Calculated properties

RPBE on r2SCAN geometries gives Hf on Zr's site in amorphous Zr41Si11N48 (mean over sites) (remark: not checked against measurements; a learned potential made the glass; sites were chosen for an easy hop of the host's atom) a binding energy to a neighbouring Zr vacancy (positive if they attract) of 0.00 eV, a barrier to hop into a neighbouring Zr vacancy of 1.98 eV and an activation energy of the vacancy hop relative to Zr's own (barrier difference less binding) of 0.15 eV.
RPBE on r2SCAN geometries gives Mg on Zr's site in amorphous ZrB2 (mean over sites) (remark: not checked against measurements; a learned potential made the glass; sites were chosen for an easy hop of the host's atom) a binding energy to a neighbouring Zr vacancy (positive if they attract) of 0.18 eV, a barrier to hop into a neighbouring Zr vacancy of 0.41 eV and an activation energy of the vacancy hop relative to Zr's own (barrier difference less binding) of -1.09 eV.
r²SCAN gives Ti on Zr's site in amorphous Cu50Zr50 (mean over sites) (remark: not checked against measurements; a learned potential made the glass; only 1 site gave a value; sites were chosen for an easy hop of the host's atom) a binding energy to a neighbouring Zr vacancy (positive if they attract) of -0.19 eV.
RPBE on r2SCAN geometries gives amorphous ZrB₂ with one Zr atom replaced by Zn (mean over sites) (remark: not checked against measurements; a learned potential made the glass; some hops differ from the host atom's; sites were chosen for an easy hop of the host's atom) a binding energy to a neighbouring Zr vacancy (positive if they attract) of 0.30 eV.